Relaxed structures from a DFT study of a C dangling bond (backed by three Si) near the interface of Al2O3 on 4H-SiC(0001)

They can include metastable forms and reference structures, such as a clean host or a free molecule. Learned potentials proposed many of the starting structures, and made any amorphous part.

A reaction's end (Al50C75H4O81Si75, charge +1, net moment 1 μB), relaxed in r2SCAN:
285
Lattice="11.0974 0 0 -0.4268 11.0892 0 0.2194 0.2714 24.2736" pbc="T T T"
C 8.189 0.834 0.13
C 0.471 8.286 0.145
C 10.355 3.145 0.209
C 7.343 3.805 0.179
C 4.311 4.508 0.168
C 6.487 6.737 0.164
C 0.064 0.151 0.287
C 1.321 5.319 0.346
C 3.517 7.629 0.345
C 8.692 8.974 0.257
C 5.582 9.765 0.328
C 2.601 10.564 0.333
C 2.233 2.406 0.371
C 9.487 6.046 0.394
C 5.205 1.597 0.477
Si 8.636 2.583 0.778
Si 5.641 3.358 0.843
Si 4.775 6.251 0.778
Si 1.735 7.098 0.824
Si 6.939 8.457 0.78
Si 6.545 0.41 0.929
Si 0.477 1.901 0.877
Si 7.756 5.516 0.864
Si 0.879 9.973 0.888
Si 9.02 10.74 0.873
Si 3.496 1.157 1.012
Si 2.659 4.127 0.983
Si 10.733 4.809 1.034
Si 9.945 7.761 0.964
Si 3.894 9.314 1.015
C 8.619 2.585 2.715
C 4.758 6.292 2.707
C 1.782 7.044 2.744
C 6.909 8.509 2.695
C 6.494 0.384 2.802
C 0.507 1.865 2.772
C 5.626 3.343 2.763
C 2.635 4.094 2.832
C 7.748 5.54 2.757
C 9.906 7.77 2.819
C 3.908 9.294 2.847
C 0.928 9.986 2.778
C 9.038 10.726 2.763
C 3.484 1.132 2.856
C 10.74 4.808 2.864
Si 1.764 0.622 3.43
Si 9.886 1.366 3.397
Si 6.918 2.116 3.4
Si 3.928 2.865 3.445
Si 9.018 4.302 3.418
Si 6.041 5.069 3.393
Si 3.064 5.824 3.409
Si 0.086 6.542 3.445
Si 8.179 7.266 3.39
Si 5.199 8.012 3.378
Si 2.197 8.758 3.434
Si 10.316 9.5 3.422
Si 7.34 10.223 3.401
Si 0.928 3.574 3.454
Si 4.356 10.997 3.464
C 1.771 0.611 5.312
C 9.882 1.358 5.294
C 6.9 2.097 5.294
C 3.917 2.841 5.323
C 0.927 3.566 5.328
C 9.022 4.305 5.305
C 6.038 5.058 5.287
C 3.058 5.802 5.302
C 0.077 6.529 5.322
C 8.173 7.268 5.284
C 5.194 8.005 5.278
C 2.2 8.743 5.316
C 10.313 9.492 5.304
C 7.325 10.215 5.29
C 4.341 10.973 5.331
Si 6.478 0.365 5.931
Si 3.48 1.111 5.942
Si 0.492 1.84 5.941
Si 8.599 2.583 5.936
Si 5.627 3.333 5.933
Si 2.633 4.072 5.943
Si 10.736 4.798 5.94
Si 7.746 5.542 5.925
Si 4.764 6.286 5.931
Si 9.882 7.762 5.926
Si 6.894 8.493 5.927
Si 3.913 9.236 5.937
Si 0.92 9.973 5.942
Si 9.03 10.719 5.927
Si 1.778 7.018 5.952
C 6.464 0.351 7.808
C 3.476 1.097 7.817
C 0.494 1.827 7.82
C 8.588 2.572 7.819
C 5.623 3.323 7.815
C 2.629 4.056 7.826
C 10.73 4.786 7.821
C 7.749 5.537 7.806
C 4.76 6.274 7.816
C 1.772 7 7.832
C 9.877 7.753 7.801
C 6.885 8.486 7.808
C 3.905 9.226 7.825
C 0.921 9.957 7.819
C 9.023 10.71 7.807
Si 11.164 0.094 8.444
Si 8.158 0.84 8.445
Si 5.19 1.591 8.433
Si 10.299 3.052 8.441
Si 9.453 6.032 8.449
Si 8.591 8.978 8.441
Si 2.203 2.327 8.452
Si 7.325 3.826 8.464
Si 4.339 4.547 8.452
Si 1.338 5.272 8.466
Si 6.47 6.758 8.459
Si 3.479 7.5 8.463
Si 0.484 8.228 8.453
Si 5.613 9.715 8.467
Si 2.622 10.461 8.458
C 8.134 0.821 10.338
C 5.183 1.59 10.302
C 10.282 3.024 10.317
C 4.335 4.53 10.348
C 9.461 6.032 10.322
C 6.47 6.744 10.338
C 0.484 8.207 10.342
C 8.58 8.973 10.314
C 10.737 11.158 10.328
C 2.205 2.319 10.356
C 7.328 3.829 10.381
C 1.329 5.242 10.371
C 3.465 7.488 10.358
C 5.601 9.704 10.372
C 2.617 10.46 10.357
Si 0.483 1.803 10.912
Si 8.571 2.537 10.901
Si 5.625 3.302 10.937
Si 2.629 4.039 10.949
Si 9.007 10.686 10.908
Si 6.42 0.343 10.983
Si 3.49 1.097 10.95
Si 10.689 4.757 10.961
Si 7.783 5.575 11.033
Si 4.77 6.263 10.96
Si 1.752 6.962 10.957
Si 9.86 7.752 10.956
Si 6.88 8.46 11.001
Si 3.893 9.211 10.963
Si 0.916 9.92 10.964
H 0.512 1.76 12.389
H 4.742 6.234 12.45
O 10.552 4.641 12.544
O 9.071 10.729 12.546
O 6.214 0.44 12.63
O 3.619 1.167 12.629
O 8.459 2.447 12.567
O 5.602 3.188 12.61
O 2.771 4.014 12.63
O 1.801 6.907 12.61
O 9.733 7.898 12.608
O 6.905 8.317 12.599
O 3.806 9.312 12.609
O 0.899 9.718 12.609
O 7.962 5.725 12.662
Al 8.079 7.401 13.547
Al 4.257 10.873 13.494
Al 4.017 2.863 13.551
Al 6.885 2.266 13.711
Al 9.342 4.016 13.666
Al 1.973 8.444 13.668
Al 10.117 9.406 13.682
Al 9.56 0.999 13.784
Al 2.533 5.332 13.96
O 10.32 2.562 14.191
O 10.443 11.061 14.454
O 7.953 0.974 14.615
O 5.082 1.831 14.628
O 7.697 3.697 14.578
O 8.659 8.871 14.615
O 2.7 10.072 14.611
O 3.909 4.296 14.743
O 2.839 6.99 14.713
O 0.433 8.703 14.731
O 2.014 1.567 14.93
Al 1.068 10.95 14.868
O 1.241 4.452 14.979
Al 0.702 2.698 15.113
O 9.716 5.156 15.051
O 7.603 6.764 15.232
O 5.125 10.424 15.153
Al 7.913 5.064 15.7
Al 6.677 11.119 15.781
Al 0.087 5.394 15.964
Al 3.791 9.51 16.041
Al 8.123 8.317 16.209
Al 4.704 1.235 16.252
Al 4.398 4.262 16.428
Al 2.79 7.054 16.468
Al 0.322 8.526 16.535
O 0.907 6.799 16.59
O 0.575 10.528 16.619
O 10.975 2.256 16.707
O 6.176 4.282 16.771
O 4.494 7.911 16.766
O 2.254 8.755 16.796
O 6.367 1.292 16.908
O 7.339 9.94 16.898
O 3.99 2.631 17.137
O 9.677 8.414 17.133
O 3.484 10.959 17.112
O 3.206 5.418 17.227
O 8.809 4.928 17.323
Al 0.242 0.769 17.571
O 0.278 4.608 17.62
Al 6.836 2.861 17.685
O 7.262 7.36 17.691
Al 10.004 3.443 17.781
Al 1.899 10.21 17.894
O 8.504 2.484 18.107
Al 5.597 7.692 18.122
Al 8.576 6.355 18.339
O 1.84 0.849 18.448
Al 1.837 5.037 18.354
Al 3.207 1.967 18.579
O 9.634 11.115 18.561
O 0.522 9.012 18.676
Al 7.069 10.234 18.67
O 5.519 9.365 18.864
Al 9.825 9.006 18.96
O 2.309 3.428 19.153
O 10.569 2.57 19.334
O 6.122 3.353 19.35
O 2.807 9.496 19.28
Al 9.142 1.347 19.446
O 5.211 6.371 19.415
O 9.773 7.144 19.361
O 4.52 1.064 19.529
O 7.306 0.709 19.595
O 1.734 6.349 19.558
O 8.11 9.219 19.612
Al 4.259 10.36 19.583
O 8.027 5.478 19.775
Al 6.378 5.026 19.912
Al 1.604 8.265 19.899
Al 0.967 2.834 20.176
Al 5.932 1.937 20.454
Al 9.416 6.274 20.892
Al 4.244 6.756 20.911
O 10.106 9.542 20.939
O 1.545 1.376 21.064
O 9.61 0.917 21.208
O 0.715 4.243 21.18
O 2.783 7.716 21.227
O 4.363 10.077 21.336
Al 1.608 5.89 21.4
Al 8.414 9.132 21.408
O 3.469 5.282 21.521
O 1.228 9.555 21.506
Al 10.854 11.169 21.472
O 0.009 6.979 21.593
O 4.509 2.469 21.655
O 8.245 7.343 21.728
O 5.6 7.625 21.697
O 7.268 2.262 21.775
O 6.417 5.009 21.766
O 9.289 4.712 21.988
Al 3.008 1.48 22.137
Al 2.855 9.406 22.141
O 7.074 10.179 22.052
Al 8.241 0.815 22.384
Al 5.519 9.265 22.401
Al 7.707 3.892 22.476
Al 6.827 6.658 22.507
Al -0.073 8.606 22.462
Al 4.067 4.012 22.619
Al 10.898 4.263 22.72
O 0.364 0.406 23.14
O 9.324 9.193 23.114
O 2.827 11.046 23.092
O 2.643 2.877 23.17
O 1.24 5.378 23.192
O 3.921 8.556 23.288
H 9.753 6.356 23.578
H 5.634 10.591 23.662

A reaction's end (Al50C75H4O81Si75, charge +1, net moment 1 μB), relaxed in r2SCAN:
285
Lattice="11.0974 0 0 -0.4268 11.0892 0 0.2194 0.2714 24.2736" pbc="T T T"
C 7.275 3.716 0.202
C 4.215 4.432 0.2
C 6.448 6.635 0.232
C 0.402 8.192 0.21
C 5.56 9.609 0.183
C 0.021 0.086 0.308
C 8.152 0.783 0.308
C 10.289 3.065 0.252
C 3.401 7.513 0.274
C 8.643 8.892 0.276
C 2.546 10.464 0.285
C 5.129 1.507 0.444
C 2.14 2.326 0.444
C 1.256 5.225 0.395
C 9.424 5.958 0.429
Si 6.424 0.238 0.823
Si 5.56 3.264 0.837
Si 4.699 6.183 0.78
Si 6.86 8.38 0.807
Si 0.401 1.825 0.949
Si 8.577 2.539 0.861
Si 7.696 5.43 0.906
Si 1.674 7.007 0.87
Si 3.889 9.2 0.908
Si 0.836 9.882 0.889
Si 8.994 10.639 0.919
Si 3.432 1.058 0.996
Si 9.882 7.676 0.999
Si 2.587 4.045 1.059
Si 10.67 4.729 1.07
C 6.431 0.286 2.748
C 4.703 6.219 2.716
C 6.877 8.425 2.724
C 3.43 1.048 2.848
C 0.447 1.792 2.824
C 8.566 2.52 2.766
C 5.567 3.263 2.761
C 7.702 5.456 2.793
C 1.724 6.96 2.779
C 3.86 9.199 2.781
C 0.88 9.915 2.783
C 9.001 10.649 2.794
C 2.582 4.018 2.887
C 10.687 4.732 2.9
C 9.854 7.692 2.851
Si 1.717 0.545 3.445
Si 9.833 1.292 3.435
Si 6.854 2.022 3.386
Si 5.988 4.991 3.401
Si 3.018 5.756 3.437
Si 8.132 7.19 3.419
Si 5.155 7.94 3.371
Si 2.158 8.684 3.421
Si 10.275 9.421 3.445
Si 7.285 10.146 3.398
Si 4.307 10.902 3.433
Si 3.88 2.779 3.456
Si 0.874 3.503 3.494
Si 8.967 4.232 3.462
Si 0.035 6.468 3.475
C 1.734 0.546 5.327
C 9.842 1.292 5.323
C 6.856 2.023 5.291
C 3.878 2.769 5.334
C 8.983 4.24 5.34
C 5.997 4.99 5.298
C 3.022 5.738 5.325
C 0.037 6.464 5.349
C 8.136 7.202 5.31
C 5.154 7.942 5.28
C 2.166 8.681 5.314
C 10.278 9.427 5.325
C 7.286 10.153 5.294
C 4.301 10.899 5.315
C 0.886 3.502 5.36
Si 6.436 0.297 5.931
Si 3.447 1.04 5.945
Si 8.555 2.516 5.949
Si 5.59 3.264 5.937
Si 7.705 5.481 5.943
Si 4.73 6.225 5.94
Si 9.846 7.7 5.947
Si 6.856 8.432 5.934
Si 3.877 9.171 5.937
Si 8.99 10.654 5.94
Si 0.456 1.776 5.961
Si 2.599 4.006 5.957
Si 10.697 4.737 5.968
Si 1.744 6.959 5.962
Si 0.889 9.908 5.952
C 6.433 0.294 7.814
C 3.452 1.042 7.824
C 0.467 1.773 7.839
C 8.558 2.517 7.834
C 5.599 3.268 7.821
C 2.604 4 7.838
C 10.704 4.734 7.844
C 7.72 5.486 7.821
C 4.737 6.223 7.827
C 1.747 6.949 7.842
C 9.851 7.704 7.821
C 6.858 8.433 7.821
C 3.877 9.172 7.83
C 0.897 9.902 7.832
C 8.993 10.655 7.821
Si 5.166 1.539 8.44
Si 8.128 0.786 8.455
Si 2.181 2.273 8.463
Si 10.271 3 8.456
Si 7.3 3.777 8.471
Si 4.317 4.496 8.455
Si 1.319 5.223 8.473
Si 9.426 5.985 8.46
Si 6.447 6.708 8.474
Si 3.454 7.448 8.468
Si 0.463 8.176 8.468
Si 8.564 8.929 8.456
Si 5.585 9.66 8.474
Si 2.6 10.411 8.466
Si 10.711 11.13 8.451
C 8.112 0.78 10.349
C 5.171 1.551 10.311
C 10.264 2.987 10.337
C 4.322 4.488 10.348
C 9.449 6.001 10.329
C 8.564 8.936 10.332
C 10.719 11.116 10.332
C 2.192 2.278 10.371
C 7.315 3.797 10.383
C 1.324 5.205 10.374
C 6.458 6.702 10.363
C 3.449 7.442 10.364
C 0.478 8.166 10.363
C 5.578 9.653 10.382
C 2.605 10.423 10.37
Si 0.469 1.761 10.917
Si 8.546 2.503 10.908
Si 5.616 3.268 10.932
Si 8.99 10.654 10.922
Si 6.4 0.294 10.992
Si 3.484 1.065 10.972
Si 2.619 4.001 10.956
Si 10.687 4.73 10.953
Si 7.781 5.538 11.048
Si 4.754 6.218 10.963
Si 1.746 6.918 10.974
Si 9.852 7.721 10.969
Si 6.867 8.422 11.016
Si 3.87 9.161 10.967
Si 0.902 9.889 10.963
H 0.506 1.704 12.391
O 10.592 4.687 12.537
H 4.712 6.191 12.457
O 6.184 0.344 12.626
O 8.423 2.446 12.569
O 5.609 3.199 12.604
O 2.776 4.014 12.636
O 1.841 6.87 12.64
O 9.753 7.897 12.623
O 6.91 8.287 12.617
O 3.744 9.246 12.626
O 0.896 9.713 12.615
O 9.077 10.736 12.558
O 3.635 1.15 12.653
O 8.012 5.694 12.684
Al 4.253 10.828 13.48
Al 4.019 2.91 13.567
Al 9.347 4.133 13.649
Al 8.126 7.431 13.559
Al 2.041 8.489 13.667
Al 10.18 9.441 13.687
Al 9.572 1.061 13.75
Al 6.907 2.371 13.756
Al 2.576 5.449 13.906
O 10.328 2.642 14.111
O 10.491 11.136 14.422
O 7.975 1.044 14.618
O 5.16 1.971 14.649
O 7.74 3.778 14.597
O 8.724 8.907 14.619
O 2.742 10.159 14.612
O 3.946 4.415 14.72
O 2.914 7.108 14.72
O 0.492 8.745 14.758
Al 1.125 11.072 14.812
O 2.045 1.706 14.86
O 1.282 4.586 14.927
Al 0.72 2.842 15.002
O 9.766 5.251 15.047
O 7.616 6.832 15.243
O 5.161 10.494 15.155
Al 7.933 5.147 15.719
Al 6.705 11.191 15.783
Al 0.16 5.532 15.933
Al 3.843 9.632 16.077
Al 4.764 1.373 16.243
Al 8.167 8.367 16.204
Al 4.447 4.416 16.4
Al 2.877 7.178 16.475
O 10.972 2.426 16.585
O 1.015 6.906 16.619
Al 0.407 8.625 16.572
O 0.646 10.655 16.565
O 6.233 4.408 16.75
O 4.564 8.022 16.815
O 6.409 1.373 16.932
O 2.349 8.89 16.874
O 7.399 9.994 16.866
O 4.069 2.788 17.113
O 9.729 8.42 17.148
O 3.498 11.134 17.061
O 8.872 5.079 17.303
O 3.273 5.555 17.263
Al 0.282 0.938 17.417
O 0.345 4.746 17.59
Al 6.821 2.972 17.681
Al 10.037 3.622 17.676
O 7.299 7.464 17.736
Al 1.935 10.453 17.859
O 8.514 2.648 18.019
Al 5.625 7.788 18.209
O 1.83 1.119 18.328
Al 1.867 5.214 18.379
Al 8.655 6.476 18.351
O 9.719 11.238 18.405
Al 3.241 2.14 18.519
O 0.607 9.071 18.614
Al 7.198 10.205 18.63
O 5.569 9.51 18.896
Al 9.948 8.99 18.959
Al 9.282 1.488 19.184
O 10.628 2.711 19.169
O 2.365 3.585 19.168
O 6.071 3.527 19.343
O 9.858 7.188 19.427
O 2.68 10.071 19.391
O 7.589 0.683 19.531
O 4.573 1.257 19.51
O 5.348 6.482 19.517
O 8.261 9.244 19.603
O 8.137 5.495 19.75
O 1.688 6.463 19.677
Al 4.315 10.505 19.681
Al 1.809 8.426 19.82
Al 6.473 5.164 19.934
Al 0.991 2.874 20.071
Al 5.509 2.365 20.564
O 3.427 8.183 20.558
Al 9.425 6.228 20.924
O 9.59 1.197 21.042
O 1.42 1.387 21.015
O 10.212 9.707 20.994
Al 4.407 6.911 21.059
O 0.676 4.187 21.191
Al 7.899 0.806 21.289
Al 1.461 5.84 21.421
Al 8.537 9.111 21.423
O 4.526 10.353 21.448
Al 11.07 0.295 21.505
O 1.374 9.003 21.522
O 3.362 5.536 21.622
O 6.994 2.308 21.662
O 4.157 2.681 21.654
O 8.28 7.341 21.722
O 6.447 5.116 21.769
O 10.984 6.817 21.757
O 5.732 7.846 21.857
O 7.231 10.276 21.891
O 9.233 4.613 22.005
Al 3.016 9.363 22.021
Al 2.772 1.463 22.205
Al 7.63 3.897 22.504
Al -0.016 8.506 22.536
Al 5.713 9.551 22.507
Al 6.871 6.744 22.583
Al 3.724 4.142 22.7
Al 10.841 4.167 22.751
O 2.697 10.973 23.024
O 3.551 8.099 23.119
O 9.341 9.142 23.133
O 0.369 0.464 23.15
O 2.428 2.844 23.245
O 1.227 5.244 23.231
H 8.491 1.042 23.49
H 9.706 6.271 23.615

A reaction's end (Al50C75H4O81Si75, charge +1, net moment 1 μB), relaxed in r2SCAN:
285
Lattice="11.0974 0 0 -0.4268 11.0892 0 0.2194 0.2714 24.2736" pbc="T T T"
C 8.171 0.793 0.111
C 10.32 3.078 0.218
C 7.323 3.753 0.192
C 4.279 4.452 0.175
C 6.462 6.653 0.232
C 0.424 8.209 0.201
C 5.566 9.621 0.171
C 0.05 0.089 0.29
C 3.416 7.513 0.311
C 8.663 8.913 0.261
C 2.575 10.468 0.294
C 5.167 1.527 0.424
C 2.199 2.336 0.371
C 1.269 5.25 0.354
C 9.445 5.984 0.417
Si 6.479 0.258 0.774
Si 8.604 2.514 0.786
Si 5.653 3.261 0.827
Si 6.882 8.41 0.796
Si 0.44 1.835 0.891
Si 7.726 5.453 0.907
Si 4.754 6.285 0.887
Si 1.681 7.025 0.875
Si 3.911 9.219 0.922
Si 0.858 9.894 0.892
Si 8.991 10.681 0.854
Si 3.47 1.068 0.982
Si 2.572 4.067 0.983
Si 10.683 4.743 1.044
Si 9.902 7.702 0.988
C 6.456 0.303 2.717
C 8.59 2.526 2.716
C 5.591 3.287 2.736
C 6.896 8.444 2.715
C 3.457 1.063 2.829
C 0.482 1.809 2.778
C 2.619 4.037 2.82
C 7.726 5.476 2.787
C 4.731 6.24 2.756
C 1.737 6.972 2.777
C 9.871 7.71 2.84
C 3.882 9.211 2.789
C 0.903 9.927 2.779
C 9.016 10.673 2.751
C 10.71 4.747 2.873
Si 1.74 0.559 3.425
Si 9.858 1.307 3.397
Si 6.885 2.032 3.36
Si 3.904 2.793 3.429
Si 8.991 4.238 3.434
Si 6.022 5.004 3.407
Si 3.028 5.769 3.43
Si 8.154 7.211 3.413
Si 5.183 7.974 3.39
Si 2.175 8.697 3.422
Si 10.289 9.444 3.424
Si 7.311 10.169 3.378
Si 4.334 10.919 3.419
Si 0.9 3.517 3.457
Si 0.048 6.483 3.466
C 1.752 0.56 5.308
C 9.863 1.308 5.293
C 6.874 2.038 5.267
C 3.896 2.786 5.309
C 0.909 3.517 5.328
C 9.002 4.25 5.316
C 6.016 5.002 5.293
C 3.036 5.747 5.312
C 0.05 6.477 5.337
C 8.151 7.216 5.301
C 5.172 7.958 5.284
C 2.182 8.692 5.309
C 10.291 9.444 5.307
C 7.303 10.169 5.277
C 4.32 10.915 5.301
Si 6.454 0.312 5.918
Si 3.463 1.055 5.93
Si 0.474 1.79 5.941
Si 8.574 2.528 5.93
Si 5.607 3.275 5.925
Si 2.615 4.017 5.945
Si 7.726 5.492 5.933
Si 4.745 6.236 5.935
Si 9.86 7.716 5.937
Si 6.876 8.45 5.93
Si 3.891 9.188 5.934
Si 0.902 9.923 5.94
Si 9.007 10.671 5.925
Si 10.715 4.748 5.95
Si 1.756 6.971 5.955
C 6.445 0.307 7.8
C 3.463 1.055 7.809
C 0.479 1.786 7.82
C 8.57 2.528 7.815
C 5.609 3.278 7.808
C 2.615 4.011 7.824
C 10.716 4.744 7.828
C 7.734 5.496 7.81
C 4.747 6.234 7.818
C 1.758 6.96 7.833
C 9.863 7.716 7.81
C 6.871 8.447 7.813
C 3.888 9.186 7.823
C 0.907 9.914 7.819
C 9.005 10.669 7.806
Si 8.139 0.799 8.445
Si 5.176 1.549 8.431
Si 10.282 3.011 8.443
Si 4.327 4.505 8.448
Si 8.576 8.942 8.448
Si 10.721 11.142 8.442
Si 2.191 2.285 8.452
Si 7.311 3.786 8.461
Si 1.328 5.232 8.466
Si 9.439 5.995 8.453
Si 6.458 6.719 8.464
Si 3.464 7.46 8.464
Si 0.472 8.188 8.46
Si 5.596 9.674 8.467
Si 2.609 10.423 8.459
C 8.119 0.791 10.339
C 5.175 1.56 10.3
C 10.27 2.995 10.322
C 4.327 4.497 10.34
C 9.455 6.008 10.322
C 6.464 6.712 10.349
C 8.571 8.946 10.323
C 10.726 11.126 10.324
C 2.197 2.288 10.359
C 7.321 3.805 10.375
C 1.327 5.213 10.368
C 3.455 7.452 10.359
C 0.481 8.172 10.351
C 5.585 9.665 10.371
C 2.608 10.432 10.361
Si 0.474 1.771 10.911
Si 8.554 2.512 10.904
Si 5.62 3.275 10.928
Si 8.996 10.664 10.915
Si 6.405 0.305 10.985
Si 3.487 1.073 10.963
Si 2.623 4.01 10.952
Si 10.689 4.735 10.951
Si 7.784 5.548 11.042
Si 4.762 6.228 10.957
Si 1.749 6.927 10.971
Si 9.855 7.73 10.967
Si 6.872 8.432 11.007
Si 3.877 9.174 10.964
Si 0.905 9.892 10.96
H 0.506 1.724 12.385
H 4.728 6.198 12.448
O 10.581 4.671 12.535
O 9.073 10.74 12.549
O 6.184 0.364 12.619
O 3.63 1.159 12.641
O 8.435 2.452 12.566
O 5.609 3.201 12.599
O 2.773 4.019 12.632
O 1.828 6.876 12.634
O 9.744 7.901 12.621
O 6.907 8.295 12.605
O 3.759 9.263 12.616
O 0.888 9.695 12.606
O 7.999 5.707 12.674
Al 4.249 10.836 13.479
Al 4.017 2.908 13.562
Al 8.109 7.43 13.56
Al 6.902 2.354 13.75
Al 9.352 4.106 13.662
Al 2.005 8.484 13.677
Al 10.162 9.438 13.693
Al 9.568 1.049 13.759
Al 2.551 5.424 13.928
O 10.327 2.624 14.141
O 10.482 11.123 14.418
O 7.964 1.026 14.609
O 5.14 1.946 14.635
O 7.733 3.765 14.596
O 8.692 8.915 14.62
O 2.714 10.141 14.604
O 3.934 4.395 14.728
O 2.875 7.084 14.728
O 0.466 8.747 14.769
O 2.038 1.683 14.887
Al 1.099 11.059 14.865
O 1.266 4.552 14.96
Al 0.708 2.804 15.057
O 9.757 5.231 15.054
O 5.149 10.467 15.141
O 7.619 6.822 15.243
Al 7.94 5.135 15.723
Al 6.692 11.172 15.777
Al 0.134 5.49 15.973
Al 3.819 9.608 16.061
Al 4.742 1.362 16.238
Al 8.147 8.377 16.218
Al 4.441 4.389 16.412
Al 2.839 7.154 16.484
O 10.956 2.377 16.637
O 0.973 6.881 16.635
Al 0.372 8.608 16.589
O 0.588 10.661 16.612
O 6.228 4.384 16.764
O 4.532 7.996 16.815
O 2.309 8.872 16.847
O 6.399 1.37 16.897
O 7.364 10.004 16.903
O 3.469 11.112 17.033
O 4.054 2.765 17.125
O 9.704 8.453 17.149
O 8.874 5.044 17.322
O 3.254 5.527 17.265
Al 0.231 0.921 17.546
O 0.339 4.69 17.63
Al 6.849 2.942 17.675
Al 10.031 3.556 17.746
O 7.297 7.435 17.72
Al 1.918 10.423 17.855
O 8.523 2.604 18.087
Al 5.631 7.762 18.185
O 1.838 1.083 18.382
Al 1.875 5.15 18.395
Al 8.642 6.459 18.357
O 9.657 11.212 18.544
Al 3.282 2.092 18.558
O 0.576 9.06 18.626
Al 7.118 10.295 18.681
O 5.547 9.454 18.895
Al 9.894 9.059 18.962
O 10.62 2.617 19.245
O 2.388 3.538 19.198
O 2.706 9.949 19.341
Al 9.153 1.452 19.396
O 6.161 3.433 19.358
O 9.819 7.227 19.418
O 4.606 1.161 19.46
O 5.359 6.43 19.496
O 7.357 0.795 19.567
O 8.19 9.294 19.616
O 1.689 6.407 19.674
Al 4.306 10.45 19.655
O 8.13 5.5 19.774
Al 1.773 8.401 19.83
Al 6.475 5.089 19.93
Al 1.019 2.806 20.092
Al 5.96 1.987 20.418
O 3.349 8.063 20.642
Al 9.432 6.28 20.917
O 1.517 1.329 21.026
Al 4.445 6.851 21.027
O 10.208 9.678 20.969
O 9.614 1.14 21.201
O 0.706 4.148 21.19
Al 1.49 5.805 21.406
Al 8.511 9.183 21.407
O 4.492 10.291 21.424
Al 11.151 0.245 21.488
O 1.368 9.088 21.521
O 4.415 2.455 21.607
O 3.452 5.41 21.605
O 11.024 6.837 21.73
O 8.292 7.39 21.727
O 7.208 2.332 21.784
O 6.439 5.139 21.788
O 5.725 7.861 21.841
O 9.262 4.678 22.006
Al 3.028 9.278 22.046
O 7.257 10.351 21.968
Al 2.967 1.348 22.121
Al 8.253 0.934 22.374
Al 3.845 3.91 22.494
Al 7.67 3.946 22.496
Al -0.015 8.528 22.514
Al 5.741 9.588 22.476
Al 6.889 6.786 22.566
Al 10.851 4.181 22.721
O 2.765 10.906 23.05
O 0.419 0.376 23.14
O 9.357 9.163 23.124
O 2.569 2.763 23.157
O 1.239 5.25 23.204
O 3.543 8.01 23.156
H 4.692 5.312 23.535
H 9.717 6.299 23.603
